Compound  Symmetry  System  Functional  Electronic DOS in a window of about ±0.2 eV centered on the Fermi energy [states/eV per atom]
Ti2CN  R-3m  (11-20) surface, 8.9 Å film  DFT (LDA)  0.428